Calculations on TaVO₄ (Pmc2₁, No. 26) with PBEsol yield a density of states within about 0.4 eV of the Fermi level of 0.475 states/eV per atom, a spin polarisation near the Fermi level of 94.75 %, a shear modulus (Hill average) of 40.80 GPa, a Young's modulus (Hill average) of 106.1 GPa, a largest spin moment on one atom of 1.506 μB and a Poisson's ratio (Hill average) of 0.300.
Calculations on Mo₂Co (I4/mcm, No. 140) with r2SCAN yield a bulk modulus of 280 GPa.